formula  system  method  remark  result
gas-phase reaction SePhCl → SeCl + Ph  -  a collision-limit estimate on ωB97M-V//PBE0-D3(BJ)  not checked against measurements  log₁₀ of the upper-bound high-pressure-limit rate coefficient in s⁻¹ at 200 °C -15.2; log₁₀ of the upper-bound high-pressure-limit rate coefficient in s⁻¹ at 300 °C -9.4; log₁₀ of the upper-bound high-pressure-limit rate coefficient in s⁻¹ at 400 °C -5.3
gamma-molybdenum monocarbide  relaxed using the r2SCAN functional  r2SCAN + Boltzmann transport with a constant mean free path  not checked against measurements  transverse orbital magnetoresistance Δρ/ρ at Bλ = 100 T nm (averaged over three axes) 0.39 %; transverse orbital magnetoresistance Δρ/ρ at Bλ = 1000 T nm (averaged over three axes) 25 %; orbital contribution to the longitudinal magnetoresistance at Bλ = 100 T nm, averaged over x, y and z 0.023 %; orbital contribution to the longitudinal magnetoresistance at Bλ = 1000 T nm, averaged over x, y and z 0.71 %
In incorporated at one Si lattice site in the surface plane of CoSi(100) with mixed Co–Si termination  -  r2SCAN+rVV10 on rescaled rev-vdW-DF2 geometries  the same calculation in rev-vdW-DF2 missed its lab check on pure metals; the slab may have a lower magnetic state  segregation energy relative to the equivalent site 4.4 Å below the surface (negative if this site is favored) -2.02 eV
pristine Mo(110)  Si atom (bonded to 3 H and N, and to 2 Mo of the surface) of intact adsorbed trisilylamine, surface concentration Γ = 0.89 nm⁻²  r2SCAN ΔSCF on r2SCAN+rVV10 geometries  its lab check passed, but had no case like this; partly dissociated, with a bond stretched by over 18%; at best metastable, as a reacted form is lower  binding energy of the Si 2p3/2 photoemission line (zero at the Fermi level, calibrated using one measured line) 100.46 eV